DFT results

r2SCAN+rVV10 gives K2PrSbS4 (space group Cm, monoclinic) an elastic shear modulus of 19 GPa and a Young modulus of 49 GPa.

r2SCAN+U gives GaVO3 (space group P-1, triclinic) an elastic shear modulus of 70 GPa and a Young modulus of 185 GPa.

r2SCAN predicts that AlB2-type HfB2 (space group P6/mmm) has an elastic shear modulus of 252 GPa and a Young modulus of 570 GPa. In experiments on HfB2 (P6/mmm), the shear modulus is 223 GPa (ceramic) and the Young's modulus is 480 GPa (hexagonal).

r2SCAN+U gives BiCrMoO6 (space group Pna21, orthorhombic) an elastic shear modulus of 80 GPa and a Young modulus of 196 GPa.

r2SCAN+rVV10 gives TlCuHfTe3 (space group Pnma, orthorhombic) an elastic shear modulus of 21 GPa and a Young modulus of 53 GPa.

r2SCAN predicts that GeSi2 (space group P42/ncm, tetragonal) has an elastic shear modulus of 55 GPa and a Young modulus of 136 GPa.

r2SCAN predicts that ZnHf2Se4 (space group Fd-3m, cubic) has an elastic shear modulus of 25 GPa and a Young modulus of 67 GPa.

r2SCAN predicts that BaEuF4 (space group R-3m) has an elastic shear modulus of 28 GPa and a Young modulus of 74 GPa.

r2SCAN predicts that vanadium dioxide fluoride (VO2F) (space group Cc, monoclinic) has an elastic shear modulus of 42.5 GPa and a Young modulus of 88.2 GPa.

r2SCAN+U gives ferric antimonate (FeSbO4) (space group I41md, tetragonal) an elastic shear modulus of 103 GPa and a Young modulus of 265 GPa.

r2SCAN gives LiW3O8 (space group P-1, triclinic) an elastic shear modulus of 74 GPa and a Young modulus of 186 GPa.

r2SCAN+rVV10 predicts that RuRh3In4 (space group Cmmm, orthorhombic) has an elastic shear modulus of 85 GPa and a Young modulus of 220 GPa.

r2SCAN gives ordered K1.5Na1.5ScIn2O6 (space group C2/m, monoclinic) an elastic shear modulus of 62 GPa and a Young modulus of 155 GPa.

r2SCAN+rVV10 predicts that LaIr4Sn2GeSb9 (space group P1, triclinic) has an elastic shear modulus of 68 GPa and a Young modulus of 169 GPa.

r2SCAN+rVV10 gives Zr3W3Sb4Te10 (space group R3m) an elastic shear modulus of 65 GPa and a Young modulus of 160 GPa.

r2SCAN+U predicts that La2Cu2O5 (space group Pnma, orthorhombic) has an elastic shear modulus of 49 GPa and a Young modulus of 132 GPa.

r2SCAN+rVV10 gives ordered Ga0.25Al0.75P (space group Cm, monoclinic) an elastic shear modulus of 51 GPa and a Young modulus of 129 GPa.

r2SCAN gives SrTa2Si4O14 (space group Pc) an elastic shear modulus of 56 GPa and a Young modulus of 138 GPa.

r2SCAN predicts that half-Heusler TiCoAs (space group F-43m, cubic) has an elastic shear modulus of 100 GPa and a Young modulus of 253 GPa.

r2SCAN+U gives Fe2Ga2As2O9 (space group Pbam) an elastic shear modulus of 47 GPa and a Young modulus of 120 GPa.

r2SCAN+rVV10 gives PdTe2 (space group P-3m1) an elastic shear modulus of 27 GPa and a Young modulus of 71 GPa.

r2SCAN predicts that Ta4Be2C5 (space group P-3m1) has an elastic shear modulus of 230 GPa and a Young modulus of 552 GPa.

r2SCAN gives Gd3PS3 (space group Pm-3m, cubic) an elastic shear modulus of 50 GPa and a Young modulus of 125 GPa.

PBEsol predicts that LiCaPdAgSb2 (space group R3m, rhombohedral) has an elastic shear modulus of 17 GPa and a Young modulus of 46 GPa.

r2SCAN predicts that La2Mg14Ga3 (space group R-3m, rhombohedral) has an elastic shear modulus of 34 GPa and a Young modulus of 82 GPa.

r2SCAN+rVV10 predicts that K2SnSb2 (space group Ibam, orthorhombic) has an elastic shear modulus of 5.1 GPa and a Young modulus of 13.9 GPa.

r2SCAN+rVV10 gives Li2Mg12ScAlO16 (space group Pmmm, orthorhombic) an elastic shear modulus of 127 GPa and a Young modulus of 303 GPa.

r2SCAN gives CuInP4 (space group F222, orthorhombic) an elastic shear modulus of 39 GPa and a Young modulus of 97 GPa.

r2SCAN+rVV10 predicts that BaTeF6 (space group P-1, triclinic) has an elastic shear modulus of 17 GPa and a Young modulus of 45 GPa.

PBEsol predicts that La2Si2As2P3H (space group P21, monoclinic) has an elastic shear modulus of 40 GPa and a Young modulus of 100 GPa.

r2SCAN+rVV10 gives LiIn3GaP3TeS (space group P2) an elastic shear modulus of 27 GPa and a Young modulus of 69 GPa.

r2SCAN gives zinc tantalate (ZnTa2O6) (space group Pbcn, orthorhombic) an elastic shear modulus of 71 GPa and a Young modulus of 189 GPa.